Calculations on titanium interstitial in amorphous W2C (inserted into the largest voids, then relaxed, average over sites) with r2SCAN meta-GGA (remark: not checked against measurements; a learned potential made the glass; the glass settled further at some sites) yield a formation energy with μ_Ti = E(bulk Ti) of -0.90 eV. With rev-vdW-DF2 on r2SCAN+rVV10 geometries, we obtain for one HF molecule in phosphosilicate glass with one P to eight Si (modelled as Si32P4O74) (at one cell's lowest site, centred 2.61 Å from the nearest atom of the undisturbed glass, closest contact H to O 1.53 Å) (remark: not checked against measurements; the glass is a bond-switching model) an E(host + dissolved gas) − E(host) − E(free gas) of -0.58 eV.